Computed values

Compound; Space group; Case; Theory; Result
ScRhPt2; P4/mmm; -; optB88-vdW; mean atomic volume 15.8 A^3/atom
GaTiSi; Cmcm, No. 63; uniaxial strain ε = -0.8% along [010]; rVV10; DOS within ~0.2 eV of EF 0.520 states/eV per atom